First-principles data

Task: estimate the optB88-vdW result for In$_{2}$Pd in No. 140 ((100) biaxial strain, ε = -1.6%).
Answer: density of states within about 0.2 eV of the Fermi level 0.388 states/eV per atom

Q: What does DFT (r2SCAN) give for GaAs in P63/mmc?
A: The density of states within about 0.2 eV of the Fermi level is 0.387 states/eV per atom, the Drude plasma energy (mean over directions) is 6.785 eV, the Drude plasma energy (in the basal plane) is 6.729 eV, the Drude plasma energy (along c) is 6.896 eV, the resistivity times mean free path, ρλ (mean over directions) is 11.01 10⁻¹⁶ Ω m² and the resistivity times mean free path, ρλ (in the basal plane) is 10.82 10⁻¹⁶ Ω m².

Q: What does DFT (PBEsol) give for VAu in P4/nmm (on the lattice of TiAu)?
A: The density of states within about 0.2 eV of the Fermi level is 1.077 states/eV per atom, the mean Fermi velocity is 2.441 10⁵ m/s, the spin polarisation near the Fermi level is 14.19 % and the largest spin moment on one atom is 0.584 μB.

Task: estimate the TM result for V$_{2}$TaSiC$_{4}$ in No. 156 ((10-10) biaxial strain, ε = +1%).
Answer: density of states within about 0.2 eV of the Fermi level 0.601 states/eV per atom

Task: estimate the DFT (PBEsol) result for IrTa in No. 63.
Answer: density of states within about 0.2 eV of the Fermi level 0.598 states/eV per atom, mean Fermi velocity 4.151 10⁵ m/s, shear modulus (Hill average) 95.50 GPa, Young's modulus (Hill average) 257.4 GPa, Drude plasma energy (mean over directions) 4.583 eV and resistivity times mean free path, ρλ (mean over directions) 11.96 10⁻¹⁶ Ω m²

Task: estimate the DFT (r2SCAN) result for ZnAgPd$_{2}$ in No. 225 (P = 4 GPa).
Answer: density of states within about 0.2 eV of the Fermi level 0.177 states/eV per atom and mean Fermi velocity 10.02 10⁵ m/s

Q: What does hybrid DFT (HSE06) give for MoTa$_{3}$Si$_{2}$C$_{2}$ in No. 156?
A: The density of states within about 0.2 eV of the Fermi level is 0.238 states/eV per atom.

Task: estimate the DFT (PBEsol) result for Ti$_{3}$NbSb$_{2}$P$_{2}$ in No. 156.
Answer: density of states within about 0.2 eV of the Fermi level 0.414 states/eV per atom, shear modulus (Hill average) 79.94 GPa, Young's modulus (Hill average) 199.6 GPa, elastic constant C11 208.8 GPa, elastic constant C12 82.42 GPa and elastic constant C13 101.4 GPa

Task: estimate the WC result for RuTi$_{3}$ in No. 71 (with the lattice vectors of Zr$_{3}$Ru).
Answer: density of states within about 0.2 eV of the Fermi level 1.358 states/eV per atom and mean Fermi velocity 1.843 10⁵ m/s

Q: What does r2SCAN+SOC give for InZr$_{2}$N in No. 194 ((11-20) biaxial strain, ε = +1%)?
A: The density of states within about 0.2 eV of the Fermi level is 0.408 states/eV per atom.

Task: estimate the DFT (r2SCAN) result for CdSnSe$_{2}$ in No. 59 (with the lattice vectors of SnZnSe$_{2}$).
Answer: density of states within about 0.2 eV of the Fermi level 0.024 states/eV per atom

Task: estimate the DFT (r2SCAN) result for Au$_{4}$Nb in No. 87.
Answer: density of states within about 0.2 eV of the Fermi level 0.843 states/eV per atom